Computed values

NbVAl₂ (P4/mmm, No. 123), Va_Al (q = 0) center, pure-element reservoirs, 32-atom supercell / SevenNet-0 (machine-learned potential) / energy of formation 2.60 eV
SrIrBN (P4/nmm, No. 129), O_N center, substituted fraction x = 1/8 / r²SCAN / substitutional energy -3.95 eV
Y₆Ge₂As₃Se (P1̄, No. 2), As_Ge (q = 0) center, pure-element reservoirs, 36-atom supercell / LDA (remark: doubtful: it includes the strain energy of another functional's geometry) / energy of formation -1.78 eV
Sc₂GaAl₂N₅ (R3̄m, No. 166) / PET-MAD-S 1.6 (machine-learned potential) / elastic stiffness coefficient c44 130.1 GPa / ν_VRH 0.228
zirconium monosulfide (P4/nmm, No. 129), (100)-oriented surface, 16.1 Å thick / GGA-PBEsol / specific surface energy 1.30 J m⁻²
TiTa₄Mn₅ (P4/mmm, No. 123), (110)-oriented surface, 4.3 Å thick / r²SCAN (remark: doubtful) / work function φ 4.53 eV
ScZrNi₄Al₂ (P6̄m2, No. 187) / MS2 / average DOS within approximately ±0.4 eV of the Fermi level 0.643 states/eV per atom
Ti₂CSb (R3̄m, No. 166), (112̄0)-oriented surface, 9.6 Å thick / r²SCAN / work function φ 4.02 eV
AlBP₂ (Pmn2₁, No. 31), (100)-oriented surface, 5.2 Å thick / GGA-PBEsol / calculated bandgap 0.59 eV
ScPt₂ (Fddd, No. 70), Ni_Pt center (next to 6 Pt and 6 Sc), substituted fraction x = 1/16 / GGA-PBEsol / average DOS within approximately ±0.4 eV of the Fermi level 0.364 states/eV per atom
zinc tetracyanoborate, C_N (q = 0) center (site 2 of 2) in a sheet, 19-atom host supercell / r²SCAN (remark: doubtful) / E_vac − E_VBM 9.88 eV
LaAuCu2 (R3m), (11-20) surface, 6.4 Å film / r²SCAN+rVV10 (remark: doubtful: it includes the strain energy of another functional's geometry) / specific surface energy 1.30 J m⁻²
Al2BP2As (P3m1), Sb substituting for P (next to 1 B), 1 in 18 / r²SCAN / a 3.731 angstrom / c lattice constant 9.273 angstrom / mean nearest-neighbor distance dNN of the dopant site 2.215 angstrom / volume change per atom 1.480 %
Zn₂InAsN₄ (Pmn2₁, No. 31) / PET-MAD-S 1.6 (machine-learned potential) / θD from elastic constants 502.9 K
MgMn₂Cl₆ (C2/m, No. 12), Vac_Cl (q = 0) center (next to 3 Mn), 36-atom host supercell / HSE (remark: not the ground state) / calculated widest band gap in the vicinity of the Fermi level 2.295 eV / calculated HOMO-LUMO energy gap ΔEHL 2.136 eV / total magnetization of the cell 39 Bohr magnetons / highest spin moment of any atom 4.615 Bohr magnetons
orthorhombic perovskite scandium aluminate, Br_O center (site 1 of 2), substituted fraction x = 1/24 / r²SCAN+D3(BJ)-ATM (remark: doubtful: the cell, or its vacuum, may be too small for this result) / calculated widest band gap in the vicinity of the Fermi level 3.986 eV / calculated HOMO-LUMO energy gap ΔEHL 0.766 eV
AuAlTe₂ (I4̄2d, No. 122) / WC (remark: doubtful: it includes the strain energy of another functional's geometry) / enthalpy of formation -0.23 eV atom⁻¹
Cu₂ZnAl₂ (P2/c, No. 13) / r²SCAN+D3(BJ) / average DOS within approximately ±0.4 eV of the Fermi level 0.221 states/eV per atom
MgPt₂In (P4/mmm, No. 123), Fe_Pt center, substituted fraction x = 1/16 / optB88-vdW / average DOS within approximately ±0.4 eV of the Fermi level 0.362 states/eV per atom / spin polarization near the Fermi level -10.34 % / total magnetization of the cell 1.842 Bohr magnetons / highest spin moment of any atom 2.247 Bohr magnetons
Rh7Pt (Fm-3m), Ag substituting for Pt, 1 in 4 / optB88-vdW (remark: doubtful: it includes the strain energy of another functional's geometry) / substitutional energy 1.19 eV
Zr₂Ti₆Si₇Ge (Cm, No. 8), Vac_Zr (q = 0) center, pure-element reservoirs, 32-atom supercell / PET-OMat-S (machine-learned potential) / energy of formation 3.30 eV
VW2MoSi8 (P4/mmm), neutral Si-on-Mo antisite, 48-atom cell / HSE / average DOS within approximately ±0.4 eV of the Fermi level 0.206 states/eV per atom
ZrTiSi (P31m, No. 157), Ge_Si center (next to 6 Ti and 3 Zr), substituted fraction x = 1/9 / r²SCAN / substitutional energy 0.20 eV
La2Ir3CuP4 (C222), Ag substituting for Ir (4-fold site), 1 in 9 / BEEF-vdW / average DOS within approximately ±0.4 eV of the Fermi level 0.366 states/eV per atom